Simulation summary

cubic InAs(110) on top of monoclinic SrNb2O6(010)
functional: r2SCAN+rVV10 with HSE06 band edges
valence-band offset (InAs minus SrNb2O6): 3.18 eV
conduction-band offset (InAs minus SrNb2O6): -1.04 eV

orthorhombic Ba2ZnSb2(010) on top of HfO2(010) (Pbca)
functional: r2SCAN+rVV10 with HSE06 band edges
valence-band offset (Ba2ZnSb2 minus HfO2): 4.44 eV
conduction-band offset (Ba2ZnSb2 minus HfO2): -0.958 eV

hexagonal InGaO3(0001) on top of orthorhombic BaSiO3(001)
functional: r2SCAN+rVV10 with HSE06 band edges
valence-band offset (InGaO3 minus BaSiO3): -0.130 eV
conduction-band offset (InGaO3 minus BaSiO3): -3.29 eV

hexagonal CaP(10-10) on top of tetragonal Sr3Ti2O7(001)
functional: r2SCAN+rVV10 with HSE06 band edges
valence-band offset (CaP minus Sr3Ti2O7): 2.92 eV
conduction-band offset (CaP minus Sr3Ti2O7): 0.497 eV

orthorhombic TlI(010) on top of orthorhombic InVO4(112)
functional: r2SCAN+rVV10 with HSE06 band edges
valence-band offset (TlI minus InVO4): 2.35 eV
conduction-band offset (TlI minus InVO4): -0.0484 eV

hexagonal MgTe(11-20) on top of ferroelectric orthorhombic HfO2(110), lattice match 2
functional: r2SCAN+rVV10 with HSE06 band edges
valence-band offset (MgTe minus HfO2): 3.39 eV
conduction-band offset (MgTe minus HfO2): 0.465 eV

tetragonal Ba4As2O(001) on top of rhombohedral NaYS2(0001), lattice match 2
functional: r2SCAN+rVV10 with HSE06 band edges
valence-band offset (Ba4As2O minus NaYS2): 2.89 eV
conduction-band offset (Ba4As2O minus NaYS2): 0.841 eV

orthorhombic Ta3N5(001) on top of rhombohedral RbLuS2(0001)
functional: r2SCAN+rVV10 with HSE06 band edges
valence-band offset (Ta3N5 minus RbLuS2): -1.93 eV
conduction-band offset (Ta3N5 minus RbLuS2): -2.93 eV